rSCAN run on orthorhombic Ni3 Pd3 Si2 [Pmmm, No. 47] (remark: doubtful) finished: N(E) within ~0.2 eV of EF = 0.387 states/eV per atom
r²SCAN run on tetragonal Al1 Cu1 [P4/mmm, No. 123], biaxial ε∥ = +0.75%, (001) plane finished: N(E) within ~0.2 eV of EF = 0.287 states/eV per atom, mean magnitude of the group velocity on the Fermi surface = 9.141 10⁵ m/s, strain-induced change in total energy = 0.994 meV per atom, half-trace of the in-plane stress tensor (compression negative) = 1.106 GPa